CaCo2Pt2 (space group I4/mmm), (103) surface by r2SCAN meta-GGA -> surface energy 1.20 J/m²
B2NiTi (space group Cmcm), (150) surface, spin polarisation off by r2SCAN meta-GGA -> surface energy 2.86 J/m²
LiO5Sr2Ta (space group Imma), (001) surface by r2SCAN meta-GGA (remark: perhaps lowered by a distortion) -> surface energy 0.88 J/m²
AgAlS4Zn2 (space group I-42m), (110) surface by r2SCAN meta-GGA -> surface energy 0.55 J/m²